Calculated properties

[PBEsol] NaH4PO5 [P21/m] (remark: doubtful): directional harmonic mean hole mass ⟨1/m_h*⟩⁻¹ = 7.731 m₀
[LAK] Li4Zn4As3P [P-43m]: directional harmonic mean hole mass ⟨1/m_h*⟩⁻¹ = 0.228 m₀
[PBE+D3(BJ)] ZrSSe [P3m1]: directional harmonic mean hole mass ⟨1/m_h*⟩⁻¹ = 0.364 m₀
[r2SCAN+D3(BJ)] PbO [Pmn21], 2D sheet, N = 3 layers: directional harmonic mean hole mass ⟨1/m_h*⟩⁻¹ = 2.436 m₀
[PBE] Sn4SeS3 [Pm], sheet, 1 layer: directional harmonic mean hole mass ⟨1/m_h*⟩⁻¹ = 0.239 m₀
[LDA] SnAl4SiO10 [Amm2] (remark: doubtful): directional harmonic mean hole mass ⟨1/m_h*⟩⁻¹ = 2.614 m₀
[r2SCAN+D3(BJ)] CdCl2 [P-4m2], 2D sheet, layer number N = 1 (remark: doubtful): directional harmonic mean hole mass ⟨1/m_h*⟩⁻¹ = 1.694 m₀
[LDA] ZnCdMgTe3 [P63mc]: directional harmonic mean hole mass ⟨1/m_h*⟩⁻¹ = 0.236 m₀
[PBEsol] HfSiO4 [Cmmm]: directional harmonic mean hole mass ⟨1/m_h*⟩⁻¹ = 1.645 m₀, highest Γ-point phonon frequency of the simulation cell = 853.1 cm^-1
[PBE] Sn2CdMgO6 [Pmc21] (remark: doubtful): directional harmonic mean hole mass ⟨1/m_h*⟩⁻¹ = 2.071 m₀
[TASK] ZrHfCl8 [P2] (remark: doubtful): directional harmonic mean hole mass ⟨1/m_h*⟩⁻¹ = 2.376 m₀
[GLLB-SC] tetragonal CuI: directional harmonic mean hole mass ⟨1/m_h*⟩⁻¹ = 0.508 m₀; vs experiment: CuI (F-43m): hole mass = 1.4 m_e (from emission band temperature shift, exciton-electron collision emission)